Calculated properties

When interstitial O near the interface of amorphous ZrO2 on amorphous Al2O3 (5.3 Å into the amorphous ZrO2 from interface 1, bonded to 3 Zr at charge +2, bonded to 3 Zr at charge -2, Fermi level at the VBM of amorphous ZrO2, against O2 molecules) is calculated with hybrid DFT (HSE06) (remark: one site in one model; not checked against measurements), the formation energy of the 0 charge state is 0.25 eV.

We ran optB86b-vdW on r2SCAN geometries on the Sn_i defect in IrSi (space group Pnma) (remark: not checked against measurements; it pushes an atom of Si off its site) and found that its solution energy of Sn relative to bulk Sn is 2.76 eV.

We ran DFT (r2SCAN) on the N_O-N_O complex in rhombohedral AlLaO3 (space group R-3c) (charge +3, C1 symmetry, atom: the other of the defect's two N, with 1 N, 1 Al and 2 La as neighbours) and found that its highest single-atom vibrational wavenumber with all other atoms frozen is 1301 cm-1, its single-atom vibrational frequency along the axis of intermediate stiffness with all other atoms frozen is 532 cm-1 and its Einstein wavenumber along the softest principal axis (all other atoms fixed) is 345 cm-1.

When an O atom (bonded to 2 In and 2 Zn; 2.12 Å from the defect) at an O vacancy holding one H (charge -1; as H on metal; the missing O was bonded to 3 In and 1 Zn; nearest metals In at 1.6 Å, In at 2.0 Å, Zn at 2.3 Å, In at 2.7 Å and In at 3.6 Å) in amorphous In-Zn mixed oxide with a molar In-to-Zn ratio of 1:3 is calculated with HSE06 on r2SCAN geometries (remark: such values missed their lab check; a learned potential made the glass; it may ionize in a larger cell; metals trap two of the electrons, and in HSE06 such forms are almost never as stable as charge +1; the sign means little, as η is near 1), the electric quadrupole coupling constant C_Q of the O-17 nucleus is -2.45 MHz.

We ran rev-vdW-DF2 on the band of the symmetric C-H stretch of CH3 bonded to Si (3 modes per cell) at the reacting site after the step O-H* + SiMe3(NMe2) → O-SiMe3* + HNMe2 on Ge(100)-2×1 saturated with one OH and one H per dimer (OH groups aligned on one side of the row) (1.3 nm² cell) (remark: not checked against measurements; the product may have lower forms) and found that its absolute IR intensity A per cell (E-field perpendicular to the surface) is 2.0 km/mol.

When a surface O atom (bonded to Si, and to Sb of the adsorbate; 0.4 Å below the adsorbate-free surface's top heavy atom) beside the adsorbed product of the step O-Sb(OEt)2* + Se(SiMe3)2 → O-Sb(OEt)(Se(SiMe3))* + SiMe3(OEt) (earlier: Sb(OEt)3 binds at O-H and loses OEt as EtOH) on (101) face of alpha-cristobalite SiO2 carrying 4.9 hydroxyls per square nanometre as single silanols (coverage 0.61 per nm²) is calculated with PBEsol ΔSCF on r2SCAN+rVV10 geometries (remark: its lab check passed, but had no case like this; the product may have lower forms; less sure, as electrons probably drifted into a level that the hole pulls down), the O 1s BE (vs. E_vac of the adsorbate-free surface, one-point calibration to experiment) is 536.84 eV and the EB(O 1s) − EB(substrate O 1s) is -1.10 eV.

We ran PBEsol ΔSCF on r2SCAN+rVV10 geometries on a surface Ga atom (bonded to 4 O, and to S of the adsorbate; 1.9 Å below the adsorbate-free surface's top heavy atom) beside the adsorbed product of the step OH* + H2S → SH* + H2O on hydroxylated (010) surface of β-Ga2O3 with OH densities of 5.8 nm⁻² (terminal) and 5.8 nm⁻² (bridging) (coverage 0.73 per nm²) (remark: its lab check passed, but had no case like this; its calibration, in a metal, may not carry over; the product may have lower forms) and found that its Ga 2p3/2 BE (vs. E_vac of the adsorbate-free surface, one-point calibration to experiment) is 1122.33 eV.

We ran RPBE//r2SCAN+rVV10 on the etch step (*Si)2(*SiH)Si(OH) + HF(g) + HF(g) → (*Si)2(*SiH)SiF + HF(g) + H2O(g) (HF replacing OH, with a second HF as the proton's relay) on Si(100)-(2×1):H,OH in which every dimer carries one OH and one H and every OH sits on the same side of the row (1.18 nm² cell) (remark: r2SCAN+rVV10 missed its lab check on barriers; a barrierless path may exist; a higher saddle may lie on the way; the saddle covers only a later part of the step; the surface is metastable, as it has a lower form) and found that its activation barrier relative to the adsorbed state is 0.78 eV and its max_(i<j) (Ej − Ei) along the reaction path, including desorption is 0.78 eV.

When the V_N-Hf_Al complex in wurtzite AlN (charge +1, spin 1/2, about Cs symmetry, nucleus: Hf with 4 N at 2.04 to 2.88 Å, part of the defect and with the most spin) is calculated with hybrid DFT (HSE06), the site spin magnetisation (Voronoi-cell integration) is 0.357 electrons, the integrated s spin density inside the atomic PAW sphere is 0.002 electrons, the integrated p spin density inside the atomic PAW sphere is 0.017 electrons and the integrated d spin density inside the atomic PAW sphere is 0.196 electrons.

When a Ga atom (bonded to 4 O; 2.98 Å from the defect) at interstitial H (charge +1; as a hydroxyl; nearest metals Ga at 2.3 Å, Zn at 2.6 Å, Zn at 2.6 Å, Ga at 3.0 Å and Zn at 3.3 Å) in amorphous Ga-Zn mixed oxide with a molar Ga-to-Zn ratio of 2:1 is calculated with HSE06 on r2SCAN geometries (remark: such values missed their lab check; a learned potential made the glass), the ⁷¹Ga NMR quadrupolar coupling parameter C_Q is 14.0 MHz.

We ran DFT (r2SCAN) on rutile GeO2 (P42/mnm) with a 6.25% Ta fraction on the Ge sublattice (2.2×10²¹ cm⁻³) (periodic array of neutral dopants, at the undoped r2SCAN lattice, no spin-orbit coupling) (remark: not checked against measurements; dopant states pin the Fermi level, so the carrier count is an estimate) and found that its Fermi level relative to the conduction band minimum is 0.368 eV.

We ran RPBE//rev-vdW-DF2 on Ru(CO)5 adsorbed on Ru(0001) precovered with 7.5 H per nm² (1.59 nm² cell) (remark: the same calculation in rev-vdW-DF2 missed its lab check on clean surfaces; a ligand is bound by another atom than usual; it may split as it lands; an adsorbed state may be short-lived) and found that its change in E_ads with respect to the pristine surface (positive = less strongly bound) is 0.28 eV.